optPBE-vdW run on Zr3ZnAl2 in P4/mmm finished: volume = 19.2 Å³ per atom
PET-MAD-S 1.6 (machine-learned potential) run on Au₃Y₂Ca in P4/mmm, No. 123 finished: volume = 23.5 Å³ per atom
vdW-DF2 run on SnMgF₆ in P312, No. 149 finished: volume = 13.2 Å³ per atom
r2SCAN run on SnGe in Pmma finished: volume = 28.9 Å³ per atom
PBEsol run on NaSc2BiO6 in R3, at 4 GPa finished: volume = 12.3 Å³ per atom
PET-OMAD-S (machine-learned potential) run on CdSnPAs in I212121, -1% biaxial strain in the (100) plane finished: volume = 26.2 Å³ per atom
r²SCAN+D3(BJ)-ATM run on ordered LiCl₀.₅Br₀.₅ in I-42d, No. 122 finished: volume = 22.1 Å³ per atom
HSE06 run on Rh₂Mg₂Ge in C2/m, No. 12 finished: volume = 16.7 Å³ per atom
r²SCAN+D3(BJ) run on ordered Zr₀.₂₅Ti₀.₇₅S₂ in R-3m, No. 166 finished: volume = 20.6 Å³ per atom
HSE06 run on InGa4Sb5 in R3m, at 6 GPa finished: volume = 27.4 Å³ per atom
HSE06 run on Zr2Cu2Si2AsP in P4mm finished: volume = 15.6 Å³ per atom
PET-OMAD-S (machine-learned potential) run on MgZn2O3 in P3m1 finished: volume = 11.8 Å³ per atom